We ran DD-PBE0 on HSE06 geometries on a complex of substitutional Zr on the Hf site and the O self-interstitial in monoclinic HfO2 (charge +1, spin 1/2, about C1 symmetry, nucleus: O with 3 Hf at 2.05 to 2.13 Å and 1 O at 2.29 Å, 2.29 Å from the atom with the most spin) (remark: this charge is never the stable one) and found that its isotropic ¹⁷O hyperfine coupling a is -22.8 MHz, its axial ¹⁷O hyperfine coupling b (A∥ = a + 2b) is -17.8 MHz, its quadrupole coupling eQVzz/h of ¹⁷O is 1.14 MHz and its net spin on the atom (in its Voronoi cell) is 0.102 electrons.
When substitutional Y on the Zr site in monoclinic ZrO2 [P2_1/c] (charge +1, spin 1, about C1 symmetry, nucleus: O with 2 Zr at 2.17 to 2.20 Å and 1 Y at 2.37 Å, with the most spin) is calculated with PBEsol on HSE06 geometries (remark: a lower, rearranged state exists), the isotropic ¹⁷O hyperfine coupling a is -9.65 MHz, the axial ¹⁷O hyperfine coupling b (A∥ = a + 2b) is -39.9 MHz, the quadrupole coupling eQVzz/h of ¹⁷O is -9.02 MHz and the net spin on the atom (in its Voronoi cell) is 0.545 electrons.